DFT results

HSE06 gives TlGeVI6 [P312] a calculated energy band gap of 0.49 eV.
HSE06 gives BaCeCl5 [C2/c] a calculated energy band gap of 4.61 eV.